GGA-PBEsol predicts that ordered W0.5Mo0.5Se3 (Amm2) has a density of 5.298 g/cm³, a mean distance to the nearest neighbour of 2.330 Å, a lattice constant a of 9.325 Å, a lattice constant b of 6.822 Å, a lattice constant c of 7.426 Å and a mean distance from the Se site to its first shell of neighbours of 2.364 Å. GGA-PBE predicts that ordered Sn0.75Ge0.25O2 (I-42m) has a density of 6.840 g/cm³, a mean distance to the nearest neighbour of 1.947 Å, a lattice constant a of 4.991 Å and a lattice constant c of 10.85 Å. GGA-PBEsol gives Nb2O5 (I4/mmm) a density of 3.367 g/cm³, a mean distance to the nearest neighbour of 1.904 Å, a lattice constant a of 5.225 Å and a mean distance from the Nb site to its 5 nearest neighbours of 1.911 Å. In the lab, Nb2O5 (phase not stated) shows a density of 4.7 g/cm³. GGA-PBE gives SnZrPbBaO6 (P4mm) a density of 7.337 g/cm³, a mean distance to the nearest neighbour of 2.215 Å, a lattice constant a of 4.197 Å, a lattice constant c of 8.359 Å and a mean distance from the Sn site to its first shell of neighbours of 2.038 Å. rev-vdW-DF2 predicts that NiCrCl3Br3 (R3) has a density of 4.080 g/cm³, a mean distance to the nearest neighbour of 2.369 Å, a lattice constant a of 6.079 Å, a lattice constant c of 17.43 Å and a mean distance from the Ni site to its 6 nearest neighbours of 2.385 Å. GGA-PBEsol gives Mg2CuAuSi2 (F222) a density of 6.221 g/cm³, a mean distance to the nearest neighbour of 2.624 Å, a lattice constant a of 5.270 Å, a lattice constant b of 7.968 Å, a lattice constant c of 9.287 Å and a mean distance from the Mg site to its 13 nearest neighbours of 2.941 Å. GGA-PBE gives Cd2Na (Fd-3m) a density of 5.340 g/cm³, a mean distance to the nearest neighbour of 3.182 Å, a lattice constant a of 8.511 Å and a mean distance from the Cd site to its 6 nearest neighbours of 3.009 Å. GGA-PBE predicts that Mo2W (Fmmm) has a density of 13.05 g/cm³, a mean distance to the nearest neighbour of 2.743 Å, a lattice constant a of 3.170 Å, a lattice constant b of 4.482 Å, a lattice constant c of 13.46 Å and a mean distance from the W site to its 8 nearest neighbours of 2.747 Å. GGA-PBEsol predicts that Li2AuCl3 (Cmcm) has a density of 4.766 g/cm³, a mean distance to the nearest neighbour of 2.435 Å, a lattice constant a of 3.639 Å, a lattice constant b of 20.21 Å, a lattice constant c of 6.012 Å and a mean distance from the Li site to its 5 nearest neighbours of 2.528 Å. PBE+D3(BJ) gives Ga4S3Se3 (P2/m) a density of 4.971 g/cm³, a mean distance to the nearest neighbour of 2.452 Å, a lattice constant a of 6.291 Å, a lattice constant b of 3.615 Å, a lattice constant c of 8.989 Å and a β of the conventional cell of 90.29 °. GGA-PBEsol gives Be2TaVGa2 (P-6m2) (remark: doubtful) a density of 8.534 g/cm³, a mean distance to the nearest neighbour of 2.374 Å, a lattice constant a of 3.857 Å, a lattice constant c of 5.879 Å and a mean distance from the Ga site to its 3 nearest neighbours of 2.227 Å. GGA-PBEsol predicts that Cu5ZnO6 (P-3m1) has a density of 7.178 g/cm³, a mean distance to the nearest neighbour of 2.094 Å, a lattice constant a of 2.969 Å, a lattice constant c of 14.52 Å and a mean distance from the Cu site to its 6 nearest neighbours of 2.096 Å. GGA-PBE predicts that In2GaSb2As (Cm) has a density of 5.361 g/cm³, a mean distance to the nearest neighbour of 2.632 Å, a lattice constant a of 14.84 Å, a lattice constant b of 4.486 Å, a lattice constant c of 6.351 Å and a β of the conventional cell of 115.1 °. DFT-LDA gives Ta2O5 (Pbam) a density of 6.404 g/cm³, a mean distance to the nearest neighbour of 1.842 Å, a lattice constant a of 5.606 Å, a lattice constant b of 11.64 Å, a lattice constant c of 3.511 Å and a shortest distance from Ta to another atom of 1.801 Å. When Ta2O5 (phase not stated) is measured, the density is 7.8 g/cm³. GGA-PBE gives Cr3GeO8 (Pmmm) a density of 5.087 g/cm³, a mean distance to the nearest neighbour of 1.907 Å, a lattice constant a of 2.913 Å, a lattice constant b of 6.318 Å, a lattice constant c of 6.325 Å and a mean distance from the Ge site to its 6 nearest neighbours of 1.913 Å. PBE+D3(BJ) predicts that ReWSe4 (P-6m2) has a density of 9.745 g/cm³, a mean distance to the nearest neighbour of 2.529 Å, a lattice constant a of 3.258 Å, a lattice constant c of 12.71 Å and a mean distance from the W site to its 6 nearest neighbours of 2.532 Å.